DFT results

Compound; Space group; System; Functional; Remark; Magnetization M [μB per atom]; measured
nickel(II) tungstate; P2/c, monoclinic; +1.5% biaxial strain parallel to (010), zero out-of-plane strain; r2SCAN+rVV10; not the ground state; 0.33; -
Br6MoNa2; R-3, rhombohedral; uniaxially strained by -4.5% along [11-20]; PBEsol+SOC; -; 0.22; -
Fe6ZnGe; P4/mmm; +0.8% biaxial strain in the (001) plane; PBEsol; -; 1.72; -
Cl4MoOTl; C2, monoclinic; (100) in-plane biaxial strain of -1.5%; HSE06; -; 0.14; -
Al3Co2Mg; P4/mmm, tetragonal; cell parameters taken from MgRu2Al3; r2SCAN; -; 0.22; -
GaNiO3; P63/mmc, hexagonal; +1% biaxial strain parallel to (11-20), zero out-of-plane strain; PBEsol; -; 0.20; -
NaTlFe2Se4; C2; on the lattice of NaTlFe2S4; r2SCAN; doubtful: it relaxed to a cell whose proportions differ from the given one's by over 8%; 0.00; -
CoNi7; Fm-3m; on the lattice of CoIr7; HISS; -; 1.18; -
Mg2Mn5STe6; R3m, rhombohedral; cell parameters taken from Mg2Zn5STe6; HSE06; -; 1.79; -
Ta2CrCo; Fm-3m; on the lattice of Ta2CrRu; HSE06; -; 0.31; -
CuGaNi2; I-4m2, tetragonal; cell parameters taken from Ni2CuAl; PBEsol; -; 0.00; -
Mn5Si; Cmmm, orthorhombic; at 8 GPa; PBEsol+SOC; -; 0.48; -
YCo2P2; I4/mmm; -1.6% biaxial strain in the (100) plane; AM05; -; 0.24; -
CoCsS2; Immm, orthorhombic; -; AM05; -; 0.21; -
CrF6GeIn; P3, trigonal; -; LDA+U+SOC; -; 0.33; -
LaNi4Pd; Cmmm, orthorhombic; -; HSE06; -; 0.42; -
TiF3; Pm-3m; -; MS1; -; 0.25; -
CoFeRhSi; F-43m, cubic; uniaxially strained by -2% along [001]; r2SCAN+SOC; -; 1.39; -
F6MnW; R-3, rhombohedral; -; LDA; -; 0.38; -
CoIr5; P4/mmm, tetragonal; -; optPBE-vdW; -; 0.22; -
VSTe; P3m1; on the lattice of SnSTe; rVV10+SOC; -; 0.43; -
inverse Heusler CoFe2Ga; -; -; OFR2; -; 1.34; CoFe2Ga (L2_1, Fm-3m): saturation moment per atom 1.27 μB
FeGa; Cmcm; -; r2SCAN; not the ground state; 1.16; -
AuFeNi; I4mm, tetragonal; -; PBEsol; -; 1.12; -
Ba3Fe2PbSe9; P-3m1, trigonal; -; HSE06; -; 0.44; -
Co4Pt; Immm, orthorhombic; cell parameters taken from Co4Ni; HSEsol; doubtful: the cell isn't fully relaxed; 1.65; -
Al2CuPdZr2; C2/m, monoclinic; -; r2SCAN; doubtful; 0.34; -
nickel metasilicate; R-3, rhombohedral; -; DD-RSH-CAM; -; 0.40; -
CoCuCrS4; P222; -; PBEsol+SOC; -; 0.27; -
La2FeZnO6; R-3; at 15 GPa; HSE06; -; 0.20; -
Br2CoF2Ni; Pm, monoclinic; -; BEEF-vdW; -; 0.83; -
CoIn4; Ccce, orthorhombic; cell parameters taken from CoSn4; HSE06; doubtful; 0.36; -